First-principles data

## NaCu9 (P-3)
r²SCAN+rVV10 results
magnetic moment: 0.00 μ_B/atom

## VFe6Si6 (vanadium iron silicide) (Immm)
DFT-r2SCAN results
remark: the magnetic order is undecided
magnetic moment: 0.00 μ_B/atom

## CaMgTe2 (calcium magnesium telluride) (I-42d)
DFT-HSE06 results
magnetic moment: 0.00 μ_B/atom

## Nb1 O1 Si1 (Cmcm)
DFT-r2SCAN results
magnetic moment: 0.00 μ_B/atom

## MnPtB (Cmcm)
DFT-r2SCAN results
magnetic moment: 0.00 μ_B/atom

## Sc2HfPb2N2 (scandium hafnium lead nitride) (P-3m1)
DFT-r2SCAN results
remark: the magnetic order is undecided
magnetic moment: 0.00 μ_B/atom

## Rh2 Sb1 Te1 (P-6m2)
r²SCAN+rVV10 results
magnetic moment: 0.00 μ_B/atom

## Ni8Al2O11 (P-3m1)
r²SCAN+U results
magnetic moment: 0.00 μ_B/atom

## Mn6Co5Ga intermetallic (Cmmm)
DFT-r2SCAN results
magnetic moment: 2.26 μ_B/atom

## Na2PbS2 (sodium lead sulfide) (P-3)
DFT-r2SCAN results
magnetic moment: 0.00 μ_B/atom

## Cl1 Ge3 Y2 (Cmcm)
r²SCAN+rVV10 results
magnetic moment: 0.00 μ_B/atom

## Na4MgMoN4 (sodium magnesium molybdenum nitride) (I222)
DFT-r2SCAN results
magnetic moment: 0.00 μ_B/atom

## CsTa8Ru4S2 (Cmcm)
r²SCAN+rVV10 results
remark: the magnetic order is undecided
magnetic moment: 0.09 μ_B/atom

## Cl2 La2 O7 Ti1 W1 (P42/m)
DFT-r2SCAN results
magnetic moment: 0.00 μ_B/atom

## Cu6 Hg1 In6 O14 Sr1 (R-3)
DFT-PBEsol results
magnetic moment: 0.00 μ_B/atom

## Ba2 Ga1 O3 P1 Zn1 (P4/nmm)
HSE06+D3 results
magnetic moment: 0.00 μ_B/atom

## Ag3 K1 O24 Ru2 S6 (P-1)
DFT-r2SCAN results
magnetic moment: 0.00 μ_B/atom

## CsRh10Al8Te2 (cesium rhodium aluminum telluride) (P4/mmm)
DFT-r2SCAN results
magnetic moment: 0.00 μ_B/atom

## Tl2Ti4O9 (P-3c1)
r²SCAN+rVV10 results
magnetic moment: 0.00 μ_B/atom

## Sc2ZrNi2CuSn3 (Imm2)
DFT-r2SCAN results
magnetic moment: 0.00 μ_B/atom

## ReAs2 (rhenium arsenide) (P63/mmc)
DFT-r2SCAN results
magnetic moment: 0.00 μ_B/atom

## MnNi2In2 intermetallic (P-3m1)
DFT-r2SCAN results
magnetic moment: 0.00 μ_B/atom

## BaZnO2 (barium zincate) (Cmcm)
DFT-HSE06 results
magnetic moment: 0.00 μ_B/atom

## LiMg5NbO8 (lithium magnesium niobium oxide) (Immm)
DFT-HSE06 results
magnetic moment: 0.00 μ_B/atom